DFT results

r2SCAN meta-GGA run on cubic boron nitride, H–vacancy complex (Hᵢ–V(B)), charge -2, atom: B with 4 N at 1.48 to 1.61 Å, 2.5 Å from the defect finished: ground-state q_Bader(B) = 2.20 e, shift in the QTAIM atomic charge of B from its value in the defect-free crystal = 0.01 e
r2SCAN on r2SCAN+rVV10 geometries run on 0.25 ML O(fcc)/Ir(111)-(2×2), B atom (bonded to 3 F, and to O of the surface) of intact adsorbed BF3, adsorbed at an areal density of 0.98/nm² (remark: a bond of the surface opens) finished: Bader atomic charge q(B) in the electronic ground state = 2.45 e, Bader charge of B with the core hole (hole charge included) = 2.25 e, Bader electron gain ΔN of the adsorbate in response to core ionization (overestimates the transferred charge) = 0.63
r2SCAN on r2SCAN+rVV10 geometries run on Ru(0001) with a quarter monolayer of atomic oxygen adsorbed at hcp hollows in a (2×2) arrangement, B atom (in BH2; bonded to 2 H, and to O and 3 Ru of the surface) of reacted BH3 (split into BH2 (on O and Ru) and H (on Ru)), adsorbed at an areal density of 0.99/nm² (remark: other products may be lower) finished: Bader atomic charge q(B) in the electronic ground state = 1.54 e, Bader charge of B with the core hole (hole charge included) = 0.54 e, Bader electron gain ΔN of the adsorbate in response to core ionization (overestimates the transferred charge) = 1.25
r2SCAN meta-GGA run on wurtzite GaN [P63mc], B on Ga's site next to interstitial H, charge +1, atom: B with 3 N at 1.52 Å, part of the defect finished: ground-state q_Bader(B) = 2.16 e
r2SCAN on r2SCAN+rVV10 geometries run on bare Rh(111), B atom (in BCl2; bonded to 2 Cl, and to 2 Rh of the surface) of reacted BCl3 (split into BCl2 (on Rh) and Cl (on Rh)), coverage 1.01 per nm² (remark: other products may be lower) finished: Bader atomic charge q(B) in the electronic ground state = 1.20 e, Bader charge of B with the core hole (hole charge included) = 0.05 e, Bader electron gain ΔN of the adsorbate in response to core ionization (overestimates the transferred charge) = 1.37
r2SCAN on r2SCAN+rVV10 geometries run on β-Si₃N₄(0001) slab terminated by 6.0 NH₂ and 6.0 NH per square nanometer of surface, B atom (bonded to 3 H, and to N of the surface) of intact adsorbed BH3, adsorbed at an areal density of 0.67/nm² finished: Bader atomic charge q(B) in the electronic ground state = 1.85 e, Bader charge of B with the core hole (hole charge included) = 0.18 e, Bader electron gain ΔN of the adsorbate in response to core ionization (overestimates the transferred charge) = 0.48
r2SCAN meta-GGA run on 4H-silicon carbide [#186], O–B complex (OC–BC), 4H polytype, charge -1, on the C site with 4 Si at 1.89 Å, atom: B with 4 Si at 1.92 to 1.99 Å, part of the defect finished: ground-state q_Bader(B) = -2.42 e
r2SCAN meta-GGA run on nickel monoaluminide (NiAl) [#221], Bᵢ migration, highest-energy TS for 3D migration, B coordination: 4 Ni + 2 Al finished: net Bader charge of boron = -1.38 e, Bader atomic volume of boron = 10.7 Å3
r2SCAN meta-GGA run on cobalt aluminide (CoAl) [#221], Bᵢ migration, highest-energy TS for 3D migration, B coordination: 4 Co + 2 Al (remark: run without spin, though r2SCAN would give the crystal moments) finished: net Bader charge of boron = -1.21 e, Bader atomic volume of boron = 9.9 Å3
r2SCAN on r2SCAN+rVV10 geometries run on bare C54-TiSi2(001), B atom (bonded to 4 H and B) of intact adsorbed B2H6, coverage 0.64 per nm² (remark: the thin slab distorts; the surface is metastable, as it has a lower form; at best metastable, as a reacted form is lower) finished: Bader atomic charge q(B) in the electronic ground state = 1.80 e
r2SCAN on r2SCAN+rVV10 geometries run on (1̄11)-oriented monoclinic HfO₂ after surface hydroxylation (2.3 × 10¹⁴ terminal and 2.3 × 10¹⁴ bridging OH groups/cm²), B atom (bonded to 3 F, and to O of the surface) of intact adsorbed BF3, adsorbed at an areal density of 0.76/nm² finished: Bader atomic charge q(B) in the electronic ground state = 2.45 e, Bader charge of B with the core hole (hole charge included) = 2.30 e, Bader electron gain ΔN of the adsorbate in response to core ionization (overestimates the transferred charge) = 0.47
r2SCAN on r2SCAN+rVV10 geometries run on amorphous Al₂O₃ with 7.2 OH groups/nm², B atom (bonded to 3 Cl, and to O of the surface) of intact adsorbed BCl3, adsorbed at an areal density of 0.90/nm² (remark: one small patch, and a learned potential made the glass; the surface is metastable, as it has a lower form; a bond of the surface opens) finished: Bader atomic charge q(B) in the electronic ground state = 2.12 e, Bader charge of B with the core hole (hole charge included) = 0.94 e, Bader electron gain ΔN of the adsorbate in response to core ionization (overestimates the transferred charge) = 0.37
r2SCAN meta-GGA run on B substituted at the Ta position in non-crystalline Ru₅₀Ta₅₀, average over sites (remark: a learned potential made the glass) finished: B Bader charge = -0.57 e, volume of the Bader basin of B = 10.2 Å3, magnetic moment of B = 0.0 Bohr magnetons, nearest-neighbour distance from B = 2.13 Å
r2SCAN meta-GGA run on cubic BAs, Zn on B's site, charge -1, atom: B with 4 As at 2.05 to 2.08 Å, 3.4 Å from the defect finished: ground-state q_Bader(B) = 0.18 e, shift in the QTAIM atomic charge of B from its value in the defect-free crystal = 0.01 e
r2SCAN meta-GGA run on NiSi [Pnma], B trapped at a vacancy of Ni, B next to 4 Si and 1 Ni finished: net Bader charge of boron = -1.74 e, Bader atomic volume of boron = 13.2 Å3
r2SCAN on r2SCAN+rVV10 geometries run on bare amorphous InGaZnO₄ substrate, B atom (bonded to 3 F, and to O of the surface) of intact adsorbed BF3, adsorbed at an areal density of 0.86/nm² (remark: one small patch, and a learned potential made the glass) finished: Bader atomic charge q(B) in the electronic ground state = 2.45 e, Bader charge of B with the core hole (hole charge included) = 2.29 e, Bader electron gain ΔN of the adsorbate in response to core ionization (overestimates the transferred charge) = 0.46
r2SCAN meta-GGA run on an extra B atom in amorphous Ta2N, in one cell, at the highest saddle of the easiest endless path, with nearby atoms N 1.61, Ta 2.30, Ta 2.39, Ta 2.49, Ta 2.67, Ta 2.68 Å away (remark: a learned potential made the glass) finished: Bader effective charge of B = 0.14 e, approximate partial molar volume of boron (per atom) = 0.3 Å3, greatest distance moved by a host atom (one of the tantalum atoms) = 2.04 Å
r2SCAN on r2SCAN+rVV10 geometries run on OH/H-terminated Si(100)-(2×1) (one of each per dimer, all OH on the same side of the dimer row), B atom (bonded to 3 Cl, and to O of the surface) of intact adsorbed BCl3, adsorbed at an areal density of 0.85/nm² (remark: at best metastable, as a reacted form is lower) finished: Bader atomic charge q(B) in the electronic ground state = 2.13 e, Bader charge of B with the core hole (hole charge included) = 0.89 e, Bader electron gain ΔN of the adsorbate in response to core ionization (overestimates the transferred charge) = 0.39
r2SCAN on r2SCAN+rVV10 geometries run on a-SiO₂ (4.1 Si-CH₃/nm²), B atom (in BCl2; bonded to 2 Cl, and to C of the surface) of reacted BCl3 (split into CH3BCl2 (with CH3 from the slab, with no bond to the surface) and Cl (on Si)), adsorbed at an areal density of 0.69/nm² (remark: one small patch, and a learned potential made the glass; other products may be lower) finished: Bader atomic charge q(B) in the electronic ground state = 2.02 e, Bader charge of B with the core hole (hole charge included) = 0.46 e, Bader electron gain ΔN of the adsorbate in response to core ionization (overestimates the transferred charge) = 1.05
r2SCAN meta-GGA run on wurtzite AlN [P63mc], B on Al's site next to interstitial H, charge +1, atom: B with 3 N at 1.52 to 1.53 Å, part of the defect finished: ground-state q_Bader(B) = 2.14 e